Calculated properties

With r²SCAN molecular dynamics, we obtain for one impact of a neutral 6.8 eV Xe atom on bare Pt(111) (incident at 30° from the normal, on a line that passes 1.18 Å from Pt at the top and 1.58 Å from Pt at the top, slab at 0 K, depths below the host's highest atom, negative above it) (remark: one trajectory, not a mean) a depth coordinate of the projectile at time 1.3 fs of -4.19 Å, a depth coordinate of the projectile at time 24 fs of -3.56 Å, a depth coordinate of the projectile at time 44.4 fs of -3.00 Å, a depth coordinate of the projectile at time 65.1 fs of -2.44 Å, a depth coordinate of the projectile at time 88.1 fs of -1.92 Å and a depth coordinate of the projectile at time 93.9 fs of -1.84 Å.
Calculations on one impact of a neutral 25 eV Ar atom on initially clean buckled-dimer Si(100)-p(2×2) with 10.2 Cl atoms added per nm² (incident along the normal, aimed at a point 0.1 Å from the highest Si atom, on a line that passes 1.85 Å from Cl 1.0 Å above the top and 0.10 Å from Si at the top, slab at 0 K, depths below the host's highest atom, negative above it) with r²SCAN molecular dynamics (remark: one trajectory, not a mean) yield a depth coordinate of the projectile at time 53 fs of -1.53 Å, a depth coordinate of the projectile at time 77.9 fs of -2.11 Å, a depth coordinate of the projectile at time 101.9 fs of -2.69 Å and a depth coordinate of the projectile at time 125.9 fs of -3.27 Å.
With r²SCAN molecular dynamics, we obtain for one impact of a neutral 35 eV Ar atom on rearranged form of amorphous Si3N4 with NH2 and NH (incident along the normal, aimed at a point 0.1 Å from the middle of the widest gap between the top atoms, on a line that passes 1.87 Å from H 2.1 Å below the top and 0.54 Å from N 3.1 Å below the top, slab at 0 K, depths below the host's highest atom, negative above it) (remark: the slab is thin for this impact; one trajectory, not a mean; a learned potential made the glass) a depth coordinate of the projectile at time 42.4 fs of 3.13 Å, a depth coordinate of the projectile at time 96.5 fs of 4.20 Å, a depth coordinate of the projectile at time 208.5 fs of 3.14 Å, a depth coordinate of the projectile at time 254.4 fs of 2.14 Å and a depth coordinate of the projectile at time 313.1 fs of 0.46 Å.
With r²SCAN molecular dynamics, we obtain for one impact of a neutral 15 eV Ar atom on monolayer of MoS2 (incident along the normal, aimed at a point 0.1 Å from the middle of the widest gap between the top atoms, on a line that passes 1.73 Å from S at the top and 1.87 Å from S at the top, slab at 0 K, depths below the host's highest atom, negative above it) (remark: one trajectory, not a mean) a depth coordinate of the projectile at time 78.1 fs of -0.82 Å, a depth coordinate of the projectile at time 93.9 fs of -1.50 Å, a depth coordinate of the projectile at time 106.7 fs of -2.15 Å and a depth coordinate of the projectile at time 119.1 fs of -2.80 Å.
Calculations on one impact of a neutral 15 eV Ar atom on rearranged form of amorphous SiO2 with F (incident along the normal, on a line that passes 0.56 Å from F 1.4 Å below the top and 0.92 Å from Si 2.3 Å below the top, slab at 0 K, depths below the host's highest atom, negative above it) with r²SCAN molecular dynamics (remark: one trajectory, not a mean; a learned potential made the glass) yield a depth coordinate of the projectile at time 1.3 fs of -1.83 Å, a depth coordinate of the projectile at time 8.9 fs of -1.18 Å, a depth coordinate of the projectile at time 16.7 fs of -0.54 Å, a depth coordinate of the projectile at time 23.8 fs of -0.03 Å, a depth coordinate of the projectile at time 27.8 fs of 0.17 Å and a depth coordinate of the projectile at time 47.5 fs of 0.72 Å.
With r²SCAN molecular dynamics, we obtain for one impact of a neutral 25 eV He atom on bare W(100) slab (incident along the normal, on a line that passes 1.41 Å from W at the top and 1.74 Å from W at the top, slab at 0 K, depths below the host's highest atom, negative above it) (remark: one trajectory, not a mean) a depth coordinate of the projectile at time 12.4 fs of 0.64 Å, a depth coordinate of the projectile at time 13.4 fs of 0.82 Å, a depth coordinate of the projectile at time 21.9 fs of 0.68 Å, a depth coordinate of the projectile at time 29.8 fs of -0.88 Å, a depth coordinate of the projectile at time 34.1 fs of -1.85 Å and a depth coordinate of the projectile at time 40.3 fs of -3.33 Å.
Calculations on one impact of a neutral 48 eV Ar atom on graphite(0001) (incident along the normal, on a line that passes 0.08 Å from C at the top and 1.36 Å from C at the top, slab at 0 K, depths below the host's highest atom, negative above it) with r²SCAN molecular dynamics (remark: one trajectory, not a mean) yield a depth coordinate of the projectile at time 38.5 fs of -0.15 Å, a depth coordinate of the projectile at time 80.7 fs of -0.20 Å, a depth coordinate of the projectile at time 93.7 fs of -0.77 Å, a depth coordinate of the projectile at time 105.2 fs of -1.47 Å, a depth coordinate of the projectile at time 125.3 fs of -2.76 Å and a depth coordinate of the projectile at time 135.3 fs of -3.41 Å.
Calculations on one impact of a neutral 5 eV F atom on clean monoclinic HfO<sub>2</sub>(-111) surface (incident along the normal, aimed at a point 0.1 Å from the highest Hf atom, on a line that passes 1.69 Å from O at the top and 0.10 Å from Hf 0.9 Å below the top, slab at 0 K, depths below the host's highest atom, negative above it) with r²SCAN molecular dynamics (remark: one trajectory, not a mean) yield a depth coordinate of the projectile at time 1.2 fs of -3.06 Å, a depth coordinate of the projectile at time 9.9 fs of -2.43 Å, a depth coordinate of the projectile at time 18.3 fs of -1.80 Å, a depth coordinate of the projectile at time 26.2 fs of -1.16 Å, a depth coordinate of the projectile at time 34.9 fs of -0.60 Å and a depth coordinate of the projectile at time 38.9 fs of -0.66 Å.
Calculations on one impact of a neutral 25 eV H atom on bare Ru(0001) (incident along the normal, aimed at a point 0.1 Å from the highest Ru atom, on a line that passes 0.10 Å from Ru at the top and 1.48 Å from Ru 2.0 Å below the top, slab at 0 K, depths below the host's highest atom, negative above it) with r²SCAN molecular dynamics (remark: the pseudopotentials make the closest collision's repulsion too high; one trajectory, not a mean; leaves out the loss to the electrons, which may be larger) yield a depth coordinate of the projectile at time 5.3 fs of -1.84 Å and a depth coordinate of the projectile at time 6.2 fs of -2.43 Å.
With r²SCAN molecular dynamics, we obtain for one impact of a neutral 15 eV Ar atom on bare Mo(110) slab (incident along the normal, on a line that passes 0.87 Å from Mo at the top and 0.84 Å from Mo 2.1 Å below the top, slab at 0 K, depths below the host's highest atom, negative above it) (remark: one trajectory, not a mean) a depth coordinate of the projectile at time 1.3 fs of -4.14 Å, a depth coordinate of the projectile at time 8.9 fs of -3.49 Å, a depth coordinate of the projectile at time 16.6 fs of -2.84 Å, a depth coordinate of the projectile at time 24.3 fs of -2.19 Å, a depth coordinate of the projectile at time 32.9 fs of -1.56 Å and a depth coordinate of the projectile at time 37 fs of -1.35 Å.
Calculations on one impact of a neutral 25 eV Ar atom on bare Si0.5Ge0.5(100), with buckled dimers (p(2×2)) (incident along the normal, aimed at a point 0.1 Å from the highest Si atom, on a line that passes 0.10 Å from Si 0.9 Å below the top and 1.97 Å from Ge 3.1 Å below the top, slab at 0 K, depths below the host's highest atom, negative above it) with r²SCAN molecular dynamics (remark: one trajectory, not a mean) yield a depth coordinate of the projectile at time 46.7 fs of -0.08 Å, a depth coordinate of the projectile at time 70 fs of -0.17 Å, a depth coordinate of the projectile at time 113.6 fs of -0.71 Å, a depth coordinate of the projectile at time 155.6 fs of -1.48 Å, a depth coordinate of the projectile at time 197.6 fs of -2.56 Å and a depth coordinate of the projectile at time 233.6 fs of -3.60 Å.